PET-OMat-S (machine-learned potential) run on HfSrCO in R3m, -2.4% biaxial strain in the (0001) plane finished: volume = 14.6 Å³ per atom